Simulation summary

Task: estimate the vdW-DF-cx result for InCaI3 in Cmcm.
Answer: formation energy -1.6 eV per atom

Q: What does r2SCAN meta-GGA give for PtPd3 in I4/mmm?
A: The formation energy is 0.0 eV per atom.